According to SevenNet-l3i5 (machine-learned potential), NbZrCaKO₆ (F-43m) (remark: without LO-TO splitting) has an ω_max(Γ) of 865 cm^-1.
At the revPBE level, cobalt platinum germanide (CoPtGe₂) (P2₁) (remark: doubtful: it includes the strain energy of another functional's geometry) shows a ΔE_f of -0.11 eV per atom.